{"formula": "In9La11Ni4", "sg": "No. 65", "case": "strained +3.38% in shear between [001] and [010]", "xc": "r²SCAN+SOC", "density of states within about 0.4 eV of the Fermi level [states/eV per atom]": 0.643}
{"formula": "O2V", "sg": "No. 141", "xc": "DFT (PBEsol)", "density of states within about 0.4 eV of the Fermi level [states/eV per atom]": 0.637, "spin polarisation near the Fermi level [%]": 93.92, "largest spin moment on one atom [μB]": 1.064}
{"formula": "H3KTi", "sg": "No. 221", "xc": "DFT (PBE)", "remark": "not the ground state; doubtful", "density of states within about 0.4 eV of the Fermi level [states/eV per atom]": 0.701}
{"formula": "orthorhombic Ba2Cu3LaO7", "case": "+3% (001) biaxial strain", "xc": "DFT (PBEsol)", "remark": "doubtful", "density of states within about 0.4 eV of the Fermi level [states/eV per atom]": 0.416, "energy relative to the unstrained cell [meV/atom]": 18.27}
{"formula": "Fe2MnNi6Pd3", "sg": "No. 25", "xc": "r2SCAN meta-GGA", "density of states within about 0.4 eV of the Fermi level [states/eV per atom]": 0.557, "spin polarisation near the Fermi level [%]": -46.32, "largest spin moment on one atom [μB]": 3.809}
{"formula": "PdSe2", "sg": "Pa-3", "case": "+0.75% biaxial strain in the (110) plane", "xc": "DFT (PBEsol)", "density of states within about 0.4 eV of the Fermi level [states/eV per atom]": 0.580, "energy relative to the unstrained cell [meV/atom]": 0.790, "mean in-plane stress, positive in tension [GPa]": 0.869}
{"formula": "CGe2Si2Sn", "sg": "No. 156", "xc": "r2SCAN meta-GGA", "remark": "doubtful", "density of states within about 0.4 eV of the Fermi level [states/eV per atom]": 0.092}
{"formula": "W2Mn3Si", "sg": "P63/mmc", "case": "spins ferromagnetic", "xc": "DFT (PBEsol)", "density of states within about 0.4 eV of the Fermi level [states/eV per atom]": 1.076, "spin polarisation near the Fermi level [%]": 31.48, "largest spin moment on one atom [μB]": 1.219}
{"formula": "Re4S5Te3", "sg": "No. 6", "xc": "PBE+D3(BJ)", "density of states within about 0.4 eV of the Fermi level [states/eV per atom]": 0.329}
{"formula": "AgCo", "sg": "No. 194", "case": "ferromagnetic order", "xc": "DFT (PBE)", "density of states within about 0.4 eV of the Fermi level [states/eV per atom]": 1.134, "spin polarisation near the Fermi level [%]": -74.09, "largest spin moment on one atom [μB]": 1.883}
{"formula": "C6NbTa5", "sg": "No. 47", "case": "-1.5% (001) biaxial strain", "xc": "DFT (PBE)", "density of states within about 0.4 eV of the Fermi level [states/eV per atom]": 0.304, "energy relative to the unstrained cell [meV/atom]": 11.33, "mean in-plane stress, positive in tension [GPa]": -10.96}
{"formula": "N6Nb2Ta2WZr", "sg": "No. 174", "xc": "r²SCAN+rVV10", "density of states within about 0.4 eV of the Fermi level [states/eV per atom]": 0.118}